| crystal | system | functional | remark | O 1s binding energy shift in the initial-state approximation, relative to the O mean in the pristine film [eV] | initial-state O 1s core-level shift (CLS) from the same atom's binding energy in the pristine structure [eV] |
|---|---|---|---|---|---|
| amorphous InGaZnO4 | O atom (bonded to 2 Ga and 2 Zn; to 2 Ga and 1 Zn without the defect; 3.35 Å from the defect) at interstitial H (charge -1; as a hydroxyl; nearest metals Ga at 2.4 Å, Ga at 2.4 Å, Zn at 2.6 Å, Zn at 3.1 Å and Zn at 3.1 Å) | DFT-r2SCAN | not checked against measurements; a learned potential made the glass; metals trap two of the electrons, and in HSE06 such forms are almost never as stable as charge +1; includes a lasting rearrangement of the glass; without the cell's charged background, about 0.2 eV higher per unit of positive charge; with the core hole its sign may differ | -0.39 | -0.86 |